r2SCAN molecular dynamics gives one impact of a neutral 25 eV Ar atom on Si(100)-(2×1), with one H on each dimer atom, after adding 5.1 HF per nm² (incident along the normal, aimed at a point 0.1 Å from the highest Si atom, on a line that passes 1.17 Å from H 1.0 Å above the top and 1.29 Å from H 0.5 Å above the top, slab at 0 K, depths below the host's highest atom, negative above it) (remark: one trajectory, not a mean) a substrate kinetic energy Ek at 1.2 fs of 0.00 eV, a substrate kinetic energy Ek at 7.1 fs of 0.01 eV, a substrate kinetic energy Ek at 13.1 fs of 0.19 eV, a substrate kinetic energy Ek at 19.1 fs of 1.28 eV, a substrate kinetic energy Ek at 25.9 fs of 5.83 eV and a substrate kinetic energy Ek at 27.2 fs of 8.28 eV. r2SCAN molecular dynamics predicts that one impact of a neutral 25 eV Ar atom on Si0.5Ge0.5(100)-(2×1), with one H on each dimer atom (incident along the normal, aimed at a point 0.1 Å from the highest Si atom, on a line that passes 0.50 Å from H 1.4 Å above the top and 0.10 Å from Si at the top, slab at 0 K, depths below the host's highest atom, negative above it) (remark: one trajectory, not a mean) has a substrate kinetic energy Ek at 446.6 fs of 5.43 eV. r2SCAN molecular dynamics predicts that one impact of a neutral 50 eV Ar atom on amorphous SiO2 slab bearing 1.4 free OH groups per square nanometer (incident at 30° from the normal, on a line that passes 1.65 Å from O 0.6 Å below the top and 1.90 Å from Si 1.2 Å below the top, slab at 0 K, depths below the host's highest atom, negative above it) (remark: one trajectory, not a mean; a learned potential made the glass) has a substrate kinetic energy Ek at 26.7 fs of 2.80 eV, a substrate kinetic energy Ek at 31.2 fs of 2.67 eV, a substrate kinetic energy Ek at 53.6 fs of 3.52 eV, a substrate kinetic energy Ek at 60.5 fs of 12.25 eV, a substrate kinetic energy Ek at 96.5 fs of 17.84 eV and a substrate kinetic energy Ek at 240.5 fs of 14.17 eV. r2SCAN molecular dynamics predicts that one impact of a neutral 25 eV Ar atom on TiN(111), with a full layer of NH in the places of the next N (incident along the normal, on a line that passes 1.44 Å from H 1.0 Å above the top and 1.54 Å from H 1.0 Å above the top, slab at 0 K, depths below the host's highest atom, negative above it) (remark: one trajectory, not a mean) has a substrate kinetic energy Ek at 65.3 fs of 5.58 eV, a substrate kinetic energy Ek at 107.3 fs of 6.95 eV, a substrate kinetic energy Ek at 123.8 fs of 10.13 eV, a substrate kinetic energy Ek at 138.8 fs of 11.65 eV, a substrate kinetic energy Ek at 168.3 fs of 9.78 eV and a substrate kinetic energy Ek at 208.8 fs of 7.10 eV. r2SCAN molecular dynamics predicts that one impact of a neutral 50 eV Ar atom on bare Mo(110) (incident at 75° from the normal, on a line that passes 1.79 Å from Mo at the top and 1.24 Å from Mo at the top, slab at 0 K, depths below the host's highest atom, negative above it) (remark: one trajectory, not a mean) has a substrate kinetic energy Ek at 205.2 fs of 0.56 eV. r2SCAN molecular dynamics predicts that one impact of a neutral 25 eV Ar atom on hydroxylated monoclinic HfO2(-111), with 2.3 terminal OH and 2.3 bridging OH per nm², after adding 6.1 HF per nm² (incident along the normal, aimed at a point 0.1 Å from the highest Hf atom, on a line that passes 1.56 Å from H 0.9 Å above the top and 1.62 Å from H 0.8 Å above the top, slab at 0 K, depths below the host's highest atom, negative above it) (remark: the total energy wasn't well conserved; one trajectory, not a mean) has a substrate kinetic energy Ek at 42.8 fs of 16.05 eV, a substrate kinetic energy Ek at 58.7 fs of 16.40 eV, a substrate kinetic energy Ek at 96.1 fs of 9.53 eV, a substrate kinetic energy Ek at 160.9 fs of 8.11 eV, a substrate kinetic energy Ek at 282.1 fs of 7.96 eV and a substrate kinetic energy Ek at 362.7 fs of 6.46 eV. r2SCAN molecular dynamics gives one impact of a neutral 15 eV Ar atom on GaN(0001), with three Cl for every four top Ga atoms (incident along the normal, aimed at a point 0.1 Å from the highest Ga atom, on a line that passes 1.78 Å from Cl 1.8 Å above the top and 1.85 Å from Cl 1.8 Å above the top, slab at 0 K, depths below the host's highest atom, negative above it) (remark: one trajectory, not a mean) a substrate kinetic energy Ek at 1.3 fs of 0.00 eV, a substrate kinetic energy Ek at 8.9 fs of 0.00 eV, a substrate kinetic energy Ek at 16.6 fs of 0.01 eV, a substrate kinetic energy Ek at 24.8 fs of 0.28 eV, a substrate kinetic energy Ek at 30.4 fs of 1.16 eV and a substrate kinetic energy Ek at 34.6 fs of 2.36 eV. r2SCAN molecular dynamics gives one impact of a neutral 5 eV H atom on monolayer of WS2 (incident along the normal, on a line that passes 0.49 Å from S at the top and 1.42 Å from W 1.6 Å below the top, slab at 0 K, depths below the host's highest atom, negative above it) (remark: one trajectory, not a mean) a substrate kinetic energy Ek at 75.2 fs of 0.05 eV. r2SCAN molecular dynamics gives one impact of a neutral 35 eV Ar atom on pristine Ru(0001) (incident along the normal, on a line that passes 0.77 Å from Ru at the top and 1.30 Å from Ru 2.0 Å below the top, slab at 0 K, depths below the host's highest atom, negative above it) (remark: one trajectory, not a mean) a substrate kinetic energy Ek at 29.5 fs of 11.86 eV, a substrate kinetic energy Ek at 38.6 fs of 12.12 eV, a substrate kinetic energy Ek at 56.1 fs of 12.09 eV, a substrate kinetic energy Ek at 64 fs of 10.88 eV, a substrate kinetic energy Ek at 71.7 fs of 8.59 eV and a substrate kinetic energy Ek at 87.1 fs of 8.06 eV. r2SCAN molecular dynamics gives one impact of a neutral 15 eV Ar atom on WSe2 monolayer (incident along the normal, on a line that passes 0.51 Å from Se at the top and 1.48 Å from W 1.7 Å below the top, slab at 0 K, depths below the host's highest atom, negative above it) (remark: one trajectory, not a mean) a substrate kinetic energy Ek at 56.8 fs of 3.05 eV, a substrate kinetic energy Ek at 71.9 fs of 6.22 eV, a substrate kinetic energy Ek at 86.4 fs of 6.83 eV, a substrate kinetic energy Ek at 100.4 fs of 5.37 eV, a substrate kinetic energy Ek at 114.4 fs of 3.72 eV and a substrate kinetic energy Ek at 155.1 fs of 3.15 eV. r2SCAN molecular dynamics gives one impact of a neutral 50 eV Ar atom on free sheet of graphene (incident along the normal, on a line that passes 1.10 Å from C at the top and 1.11 Å from C at the top, slab at 0 K, depths below the host's highest atom, negative above it) (remark: one trajectory, not a mean) a substrate kinetic energy Ek at 396.9 fs of 14.46 eV. r2SCAN molecular dynamics gives one impact of a neutral 50 eV Ar atom on freestanding monolayer h-BN (incident at 75° from the normal, on a line that passes 1.75 Å from N at the top and 1.78 Å from B at the top, slab at 0 K, depths below the host's highest atom, negative above it) (remark: one trajectory, not a mean) a substrate kinetic energy Ek at 0.8 fs of 0.00 eV, a substrate kinetic energy Ek at 5 fs of 0.00 eV, a substrate kinetic energy Ek at 9.2 fs of 0.00 eV, a substrate kinetic energy Ek at 13.4 fs of 0.00 eV, a substrate kinetic energy Ek at 17.6 fs of 0.00 eV and a substrate kinetic energy Ek at 21.8 fs of 0.01 eV. r2SCAN molecular dynamics gives one impact of a neutral 50 eV Ar atom on bare (0001) surface of β-Si3N4 in a reconstructed form (incident along the normal, on a line that passes 0.67 Å from N 0.5 Å below the top and 1.64 Å from Si 0.9 Å below the top, slab at 0 K, depths below the host's highest atom, negative above it) (remark: one trajectory, not a mean) a substrate kinetic energy Ek at 494.5 fs of 4.10 eV.